DFT results

At the PBEsol level, Ni3Au (I4/mmm, no. 139) shows a density of 12.84 g/cm³, a mean distance to the nearest neighbour of 2.571 Å, a lattice constant a of 3.643 Å, a lattice constant c of 14.54 Å and a mean distance from the Au site to its 12 nearest neighbours of 2.574 Å. At the RPA@PBEsol level, Mn2FeAl2B2 (Cmmm, no. 65) (remark: doubtful: it includes the strain energy of another functional's geometry) shows a formation energy of -0.40 eV per atom. According to PBEsol+D3(BJ), a 2D slab of AgSbGa2S5 (+2% biaxial strain in its plane) has a mean in-plane stress, positive in tension of 2.868 N/m. According to LDA, SrPdGe3 (I4mm, no. 107) has a density of states within about 0.2 eV of the Fermi level of 0.354 states/eV per atom. At the r²SCAN+D3(BJ) level, Pb4H6Cl10Si4 (P-1) shows a longest distance from Pb to its first shell of neighbours of 1.775 Å. According to mBEEF, SrZnGa2 (Cmcm) has a density of states within about 0.2 eV of the Fermi level of 0.321 states/eV per atom. According to PBEsol, Ta5Ag3 (C2/m, no. 12) has a density of states within about 0.2 eV of the Fermi level of 0.847 states/eV per atom. According to HSE06, Ag2AuSb4 (C2/m, no. 12) (-1% biaxial strain in the (001) plane) has a theoretical band gap of 0.00 eV. According to r²SCAN+D3(BJ), AsSe (P21/c) (-2% uniaxial strain along [010]) has an electron effective mass of 0.62 electron masses. At the PBEsol+SOC level, zincblende SiSn shows an electron effective mass of 0.13 electron masses. According to PBEsol, Ni3AgIn2Bi (Cm, no. 8) has a volume of 17.4 Å³ per atom. According to PET-MAD-S 1.6+D3(BJ) (machine-learned potential), H8As2ClF (F-43m) has a lowest optical phonon at the zone centre (negative if imaginary) of -115.3 cm⁻¹. According to SevenNet-0 (machine-learned potential), Hf5Ni3 (P4/mmm, no. 123) has a formation energy of -0.36 eV per atom. At the vdW-DF-cx level, SnPtS3Se (Pm, no. 6) shows a hole mass (harmonic mean over directions) of 0.576 m_e. According to r²SCAN+rVV10, FeAgO4 (I-4, no. 82) has a magnetic moment of 0.18 μB per atom. According to PBEsol, Sc6GeTe4S (C2/m, no. 12) has a density of states within about 0.4 eV of the Fermi level of 0.540 states/eV per atom. At the PBEsol level, Ge5Te7 (C2/m, no. 12) shows a volume of 26.5 Å³ per atom. At the LDA level, SnZnO2 (P21/m, no. 11) shows an electron effective mass of 0.36 electron masses. According to MACE-MPA-0 (machine-learned potential), Mn2RuIn (F-43m, no. 216) has a shear modulus (Hill average) of 35.67 GPa, a Young's modulus (Hill average) of 97.27 GPa, an elastic constant C11 of 140.4 GPa, an elastic constant C12 of 108.0 GPa, an elastic constant C44 of 60.03 GPa and a Poisson's ratio (Hill average) of 0.363. At the SevenNet-0+D3(BJ) (machine-learned potential) level, LiLuF4 (P2/c, no. 13) shows an elastic Debye temperature of 267.8 K. According to BLYP, YInIr2O7 (Imma, no. 74) has a density of states within about 0.4 eV of the Fermi level of 0.460 states/eV per atom. At the r2SCAN level, Ag5Li3 (P4/mmm, no. 123) (-1% biaxial strain in the (110) plane) shows a volume of 17.3 Å³ per atom. According to PBEsol, Pb3CdTe4 (R-3m, no. 166) has a lowest optical phonon at the zone centre (negative if imaginary) of 40.09 cm⁻¹. At the r2SCAN level, In2B3N5 (I-4m2, no. 119) (at 4 GPa) shows a theoretical smallest direct gap of 0.947 eV.